Simulation summary

DFT (PBEsol) predicts that the yttrium lutetium zirconium oxide YLuZr2O7 (Imma) (remark: doubtful) has a hole effective mass (harmonic mean over directions) of 1.201 m_0.
r2SCAN+rVV10 gives the tungsten sulfide WS2 (P63/mmc) (in the WSe2 lattice) a wavenumber of the lowest-lying optical phonon at the Brillouin zone centre (negative if imaginary) of 13.93 cm^-1.